First-principles data

Crystal & Case & Theory & Remark & Energy of the segregated solute minus that of the solute at an interstitial site in bulk CoSi2 [eV] \\
\hline
H interstitial at the Σ5 (310)/[001] symmetric tilt GB in CoSi2 (fluorite structure) & most stable interstitial site, one solute atom per 0.89 nm² & DFT (r2SCAN) & not checked against measurements & -0.84 \\